Calculated properties

| Formula | Case | Method | Remark | Result |
|---|---|---|---|---|
| an isolated pair of neutral Sc and As atoms | lowest electronic state found, spin-unrestricted | scalar-relativistic r2SCAN | - | spin-squared expectation value ⟨S²⟩ at 0.6 Å 2.01; spin-squared expectation value ⟨S²⟩ at 0.7 Å 2.01; spin-squared expectation value ⟨S²⟩ at 0.8 Å 2.01; spin-squared expectation value ⟨S²⟩ at 0.9 Å 2.01; spin-squared expectation value ⟨S²⟩ at 1 Å 2.01; spin-squared expectation value ⟨S²⟩ at 1.1 Å 2.00 |
| amorphous InGaZnO$_{4}$ | H atom (neighbours Zn at 1.71 Å (which has 4 O), In at 2.21 Å (5 O); nearest O at 2.57 and 2.63 Å) with the most spin in its sphere at interstitial H (charge 0; as H on metal; nearest metals Zn at 1.7 Å, In at 2.2 Å, Ga at 2.7 Å, Ga at 3.1 Å and Ga at 3.2 Å) | LAK on r2SCAN geometries | a learned potential made the glass; the structure isn't a minimum in HSE06; this form is never the stable one in HSE06 | ¹H isotropic hyperfine parameter a 674 MHz; principal hyperfine parameter A$_{ii}$ of ¹H (smallest in magnitude) 671 MHz; ¹H hyperfine coupling tensor principal component (intermediate in magnitude) 672 MHz; largest-magnitude principal value of the ¹H hyperfine tensor 678 MHz |